Crystal; Symmetry; Case; Method; Result
Fe2CoPd2Ni3; C2/m, No. 12; (010) plane strained biaxially by +1.6%; GGA-PBE; net moment 1.26 μB per atom
LiV5Cu6O12; C2, No. 5; -; PBE+U; volume 10.6 Å³ per atom